Simulation summary

At the PET-OMat-S (machine-learned potential) level, Sr substituting for Ba in BaPtCu (space group P-6m2) (1 in 8) shows an energy of substitution of -0.16 eV.
At the r²SCAN+rVV10 level, N substituting for O in H2MnOCl2 (space group Pnma) (1 in 8) shows an energy of substitution of 3.49 eV.
According to mBEEF, a La-for-Ba substitution (site 3 of 4) in monoclinic In3Ba7O2 (space group No. 10) (on 1 of 14 sublattice sites) (remark: doubtful: it includes the strain energy of another functional's geometry) has an energy of substitution of -0.29 eV.
According to hybrid DFT (HSE06), a Pb-for-Ti substitution (site 1 of 4) in rhombohedral VTi4C2N3 (space group No. 160) (on 1 of 16 sublattice sites) has an energy of substitution of 9.90 eV.
At the DFT (r2SCAN) level, a Se-for-S substitution (site 1 of 3) in hexagonal GaMnLa3S7 (space group No. 173) (on 1 of 14 sublattice sites) (remark: not the ground state) shows an energy of substitution of 0.46 eV.
At the PET-OMAD-S (machine-learned potential) level, a S-for-Se substitution (next to 4 Sr and 2 Y) in tetragonal YSr4Se5 (space group No. 87) (on 1 of 15 sublattice sites) shows an energy of substitution of -0.24 eV.
According to hybrid DFT (HSE06), an I-for-S substitution in stannite SnCdCu2S4 (on 1 of 16 sublattice sites) has an energy of substitution of 1.56 eV.
At the MACE-MPA-0 (machine-learned potential) level, an Ir-for-Pd substitution in beta-CuPd (on 1 of 16 sublattice sites) shows an energy of substitution of 1.08 eV.
At the OFR2 level, a Ga-for-Al substitution in tetragonal Al2ZnSc2 (space group No. 127) (on 1 of 16 sublattice sites) (remark: doubtful: it includes the strain energy of another functional's geometry) shows an energy of substitution of -0.40 eV.
According to SevenNet-0 (machine-learned potential), a C-for-N substitution (next to 2 Hf, 1 Nb and 3 Zr) in monoclinic NbZr2HfN4 (space group No. 10) (on 1 of 16 sublattice sites) has an energy of substitution of 1.17 eV.
According to PET-MAD-S 1.6 (machine-learned potential), a Zn-for-Mg substitution in tetragonal Co4ScMgB4 (space group No. 123) (on 1 of 4 sublattice sites) has an energy of substitution of 1.08 eV.
At the hybrid DFT (HSE06) level, a Ta-for-Zr substitution in tetragonal Ir2Zr (space group No. 141) (on 1 of 8 sublattice sites) shows an energy of substitution of 0.20 eV.
According to HSE06+D3(BJ), Mg substituting for Si in orthorhombic SiS2 (space group Ibam) (1 in 12) (remark: doubtful: it includes the strain energy of another functional's geometry) has an energy of substitution of 2.55 eV.
At the vdW-DF3-opt1 level, a Si-for-As substitution (site 2 of 6) in monoclinic GaIn6As6Sb (space group No. 8) (on 1 of 18 sublattice sites) (remark: doubtful) shows an energy of substitution of 1.27 eV.
According to r²SCAN+SOC, a P-for-N substitution in orthorhombic TiZrN (space group No. 59) (on 1 of 8 sublattice sites) has an energy of substitution of 2.65 eV.
At the DFT-PBEsol level, a Ni-for-Co substitution in orthorhombic PdCoLaSb2 (space group No. 67) (on 1 of 6 sublattice sites) shows an energy of substitution of -0.28 eV.
At the PBEsol+D3(BJ) level, a P-for-Te substitution (site 4 of 4) in monoclinic ordered GaTe0.5Se0.125S0.375 (space group No. 6) (on 1 of 8 sublattice sites) (remark: doubtful: it includes the strain energy of another functional's geometry) shows an energy of substitution of 0.84 eV.
According to DFT (r2SCAN), a Pt-for-Rh substitution in tetragonal Rh4YGe2 (space group No. 136) (on 1 of 16 sublattice sites) has an energy of substitution of -0.24 eV.
According to DFT (r2SCAN), a Tl-for-Cd substitution in monoclinic CdCu2SiS2Se2 (space group No. 5) (on 1 of 4 sublattice sites) has an energy of substitution of 1.34 eV.
According to SevenNet-0 (machine-learned potential), F substituting for O (5-fold site) in Rb2Sb2Al2O7 (space group P-3m1) (1 in 14) has an energy of substitution of -0.26 eV.
According to SevenNet-0+D3(BJ) (machine-learned potential), a Br-for-I substitution in monoclinic SbSeI (space group No. 14) (on 1 of 12 sublattice sites) has an energy of substitution of -0.20 eV.
At the hybrid DFT (HSE06) level, an Ag-for-Sr substitution in monoclinic Sc2SrTe4 (space group No. 11) (on 1 of 4 sublattice sites) (remark: doubtful: it includes the strain energy of another functional's geometry) shows an energy of substitution of 4.31 eV.
According to SevenNet-0 (machine-learned potential), Ga substituting for In (site 2 of 2) in In2Al3PAs4 (space group R3m) (1 in 8) has an energy of substitution of -0.38 eV.
According to DFT (r2SCAN), Te substituting for Br in Cs2LiIrBr6 (space group P-3m1) (1 in 18) has an energy of substitution of 2.15 eV.
At the PET-OMat-S (machine-learned potential) level, a Zr-for-Sc substitution in tetragonal Al8NiSc2 (space group No. 123) (on 1 of 8 sublattice sites) shows an energy of substitution of -0.13 eV.
According to DFT (r2SCAN), a Pd-for-Fe substitution (next to 2 Fe and 6 Si) in trigonal Fe2Si (space group No. 164) (on 1 of 24 sublattice sites) (remark: doubtful: it includes the strain energy of another functional's geometry) has an energy of substitution of -0.22 eV.
At the DFT-PBEsol level, Hg substituting for Cu in Cu2CoSnSe4 (space group I-42m) (1 in 8) shows an energy of substitution of 0.35 eV.
According to AM05, La substituting for Ba in Ba2TiSnO6 (space group Amm2) (1 in 6) (remark: doubtful: it includes the strain energy of another functional's geometry) has an energy of substitution of -0.26 eV.
At the DFT-PBEsol level, Ga substituting for Ge (site 1 of 2) in Ag4CdGe2S7 (space group Cc) (1 in 4) shows an energy of substitution of -0.21 eV.
According to DFT (r2SCAN), a Zr-for-Bi substitution (6-fold site) in monoclinic BiO2 (space group No. 15) (on 1 of 12 sublattice sites) has an energy of substitution of -6.34 eV.
At the AM05 level, a Pb-for-Al substitution in rhombohedral Al6ZnPdSr2 (space group No. 148) (on 1 of 24 sublattice sites) (remark: doubtful: it includes the strain energy of another functional's geometry) shows an energy of substitution of 0.84 eV.
According to DFT (r2SCAN), a Ge-for-Si substitution (4-fold site) in orthorhombic AlNi4Y2Si3 (space group No. 21) (on 1 of 9 sublattice sites) has an energy of substitution of 0.31 eV.